Compound; Space group; System; Functional; Remark; Result
K2FeV2O7; P-42_1m; -; r2SCAN+U; -; calculated minimum direct energy gap 1.77 eV
Tl2Ga3Al3Te10; R32; -; r2SCAN; -; "rigidity modulus 13 GPa; Young's modulus E 32 GPa"
ZrNb2; P-3m1; -; r2SCAN; -; "electrical resistivity due to phonon scattering at 300 K in the direction of highest conductivity, calculated with r²SCAN 53.08 uOhm cm; resistivity anisotropy ρ_max/ρ_min (r2SCAN) 1.50; Ziman resistivity ρe-ph at T = 77 K (r²SCAN) 13.43 uOhm cm; r2SCAN phonon-limited TCR at 300 K 0.348 % per K; Drude relaxation time at 300 K (r2SCAN) 2.8 fs; plasma energy ħω_p (r2SCAN) 5.09 eV"
WMoC2(11-20) surface; P-6m2; -; r2SCAN; -; work function φ 4.48 eV
RbBiMo2O8(10-12) surface; P-3m1; -; r2SCAN; -; ionization energy 7.30 eV
LaInSb2; P2_1/m; -; PBEsol; -; ρ(300 K) with SOC for 8 nm × 8 nm wire 42.0 uOhm cm
Ti2Fe7Al2Si; Immm; double counting: fixed, bands: r2scan, kelvin: 600; r2SCAN+DMFT at 600 K with a fixed double counting; with mostly assumed scattering; "paramagnetic PF (DMFT, 600 K) 1.0 μW/(cm K²); electronic contribution to the thermal conductivity of the paramagnetic phase at 600 K (DMFT) 2.7 W/m·K"
AgScTe2; C2/m; -; Boltzmann equation in r2SCAN; -; "ratio of coherence conductivity κc to total lattice thermal conductivity κL at 300 K (BTE with the r2SCAN functional) 13.27 %; r2SCAN Boltzmann-transport lattice thermal conductivity anisotropy (highest/lowest direction) at 300 K 1.48; r2SCAN BTE phonon thermal conductivity κph in the direction of poorest heat conduction at 300 K 0.90 W/m·K; mean fractional phonon linewidth at T = 300 K from r²SCAN Boltzmann transport calculations 6.56 %; lattice thermal conductivity (κxx + κyy + κzz)/3 at 300 K (r2SCAN, BTE) 1.16 W/m·K"
CsMoBr4; P2_1/c; -; r2SCAN; -; "ρ_calc 4.31 g/cm^3; decomposition energy ΔEd (compound minus competing phases) 40 meV per atom; cohesion energy 3.17 eV per atom"
TiTaO4; P-42_1m; -; HSE06; -; cell volume per atom 11.3 Å³/atom
BaCa2MgCd5AsP5; Cm; -; r2SCAN; -; E_form -0.79 eV per atom
Nb19Ge5(114) surface; P2/m; -; r2SCAN; -; surface energy 2.17 J/m²